DFT results

r²SCAN run on Zr2Sb [I4/mmm], neutral Zr vacancy (8-fold site), 30-atom cell finished: density of states within about 0.4 eV of the Fermi level = 0.702 states/eV per atom
rVV10 run on GeBiTe3 [P21/m], Si_Bi defect, doped with 25% silicon finished: density of states within about 0.4 eV of the Fermi level = 0.628 states/eV per atom
r²SCAN run on VHfS2Se2, two-dimensional (2D) nanosheet finished: density of states within about 0.4 eV of the Fermi level = 0.372 states/eV per atom, spin polarisation near the Fermi level = 78.11 %, largest spin moment on one atom = 1.350 μB
HSE run on Ni2Si3 [P63/mmc] finished: density of states within about 0.4 eV of the Fermi level = 0.227 states/eV per atom
GGA-PBEsol run on Y2Ga2S [C2/m] finished: density of states within about 0.4 eV of the Fermi level = 0.243 states/eV per atom
LDA run on AlNaSi [P4/nmm], neutral V_Na defect, calculated in a cell of 24 atoms (remark: doubtful) finished: density of states within about 0.4 eV of the Fermi level = 0.181 states/eV per atom
SCAN run on TaSi2 [P3212], Ag_Ta defect, 1 of 9 replaced finished: density of states within about 0.4 eV of the Fermi level = 0.293 states/eV per atom
r²SCAN run on Rh3Ti2Mg [P4/mmm] finished: density of states within about 0.4 eV of the Fermi level = 0.737 states/eV per atom
r2SCAN+D4 run on Sr2CaAg2 [P4/mbm] finished: density of states within about 0.4 eV of the Fermi level = 0.638 states/eV per atom
GGA-PBEsol run on Sn3Mg4 [Immm], neutral Sn_i defect, calculated in a cell of 35 atoms finished: density of states within about 0.4 eV of the Fermi level = 0.379 states/eV per atom
AM05 run on ZnRhIrSi [F-43m], neutral Si_Ir defect, calculated in a cell of 64 atoms finished: density of states within about 0.4 eV of the Fermi level = 0.447 states/eV per atom
r2SCAN+D3(BJ) run on A15 SnNb3 finished: density of states within about 0.4 eV of the Fermi level = 1.094 states/eV per atom
r2SCAN+SOC run on Ca8Sr4Ba [C2/m] finished: density of states within about 0.4 eV of the Fermi level = 1.169 states/eV per atom
HSEsol run on La2Ru2CGe2 [C2/m], Y substituting for La, 1 in 8 finished: density of states within about 0.4 eV of the Fermi level = 0.337 states/eV per atom
HSE run on GaNiRuMg [Pmmm], neutral H_i defect, calculated in a cell of 32 atoms finished: density of states within about 0.4 eV of the Fermi level = 0.241 states/eV per atom
HSEsol run on NiPt3Co2 [P-3], neutral V_Pt defect, calculated in a cell of 36 atoms (remark: doubtful: the cells may be in different spin or electronic states, so their differences needn't come from the stated change) finished: density of states within about 0.4 eV of the Fermi level = 0.291 states/eV per atom, spin polarisation near the Fermi level = -3.33 %, net spin moment of the cell = 38.3 μB, largest spin moment on one atom = 2.417 μB